Computed values

Compound	Case	Functional	Remark	Result
amorphous Al2SiO5 network	reaction Si-O + HCl → Si-Cl + H-O of one molecule with one Si-O bond, at a representative 1.61 Å Si–O bond, attacked Si coordinated by 4 O, leaving O by 2 Si, Si–O–Si angle 144°, before adsorption of the molecule	r2SCAN+rVV10	a learned potential made the glass	Bader charge of the attacked Si 3.25 e; Bader charge of the leaving O -1.64 e
amorphous Ga-Zn-O with Ga:Zn = 1:2	O atom (bonded to 1 Ga and 2 Zn; 2.76 Å from the defect) at an O vacancy (charge 0; the missing O was bonded to 1 Ga and 2 Zn; nearest metals Ga at 1.5 Å, Zn at 1.5 Å, Zn at 1.9 Å, Ga at 3.0 Å and Zn at 3.3 Å)	LAK on r2SCAN geometries	such values missed their lab check; a learned potential made the glass; the sign means little, as η is near 1	quadrupole coupling C_Q of ¹⁷O 3.66 MHz